At the B2GP-PLYP-D3(BJ)//ωB97X-D3(BJ) level, electron-attachment-induced C2H4 loss from gas-phase GaF3(C2H4) giving GaF3⁻ (remark: not checked against measurements) shows a thermochemical threshold energy at 0 K of -1.10 eV.
According to ωB97M-V//ωB97X-D3(BJ), the gas-phase ion-pair formation e⁻ + SnCl3(NEtMe) → SnCl3⁻ + NEtMe⁺ (rearranged) + e⁻ (remark: not checked against measurements) has a thermochemical threshold energy at 0 K of 3.60 eV.
At the CCSD(T)//ωB97X-D3(BJ) level, the gas-phase dissociative ionization e⁻ + Ru(allyl)Br → RuBr⁺ + allyl + 2 e⁻ (remark: not checked against measurements) shows a thermochemical threshold energy at 0 K of 11.31 eV.
According to B2GP-PLYP-D3(BJ)//ωB97X-D3(BJ), the reaction V(NH2)2(g) + e⁻ → V(NH2)⁺(g) + NH2(g) + 2e⁻ (remark: not checked against measurements) has a thermochemical threshold energy at 0 K of 10.24 eV.
According to CCSD(T)//ωB97X-D3(BJ), the polar dissociation of an isolated InCl2(PH3) molecule to InCl2⁻ and PH3⁺ by electron impact (remark: not checked against measurements) has a thermochemical threshold energy at 0 K of 6.88 eV.
According to PBE0-D3(BJ)//ωB97X-D3(BJ), the gas-phase dissociative electron attachment e⁻ + AsCl2(SMe) → AsCl2 + SMe⁻ (remark: not checked against measurements) has a thermochemical threshold energy at 0 K of 0.78 eV.
According to r2SCAN-D4//ωB97X-D3(BJ), the gas-phase dissociative ionization e⁻ + InEtCl2 → InEtCl + Cl⁺ + 2 e⁻ (remark: not checked against measurements) has a thermochemical threshold energy at 0 K of 16.84 eV.
At the B2GP-PLYP-D3(BJ)//ωB97X-D3(BJ) level, the reaction WOS2(g) + e⁻ → WS2(g) + O⁻(g) (remark: not checked against measurements; a ground state's spin is unsure) shows a thermochemical threshold energy at 0 K of 5.41 eV.